Simulation summary

Crystal, System, Functional, Remark, O 1s core-level shift with respect to C-bound O in gaseous COF2 [eV]
OH-terminated α-cristobalite SiO2(101) bearing 4.9 single Si–OH groups per square nanometer, "O atom (in CF2O; bonded to C, and to Si of the surface) of reacted COF2 (turned into CHF2O2 (with OH from the slab, on Si)), adsorbate coverage of 0.61 per nm²", PBEsol ΔSCF on r2SCAN+rVV10 geometries, not checked against measurements; other products may be lower, -1.71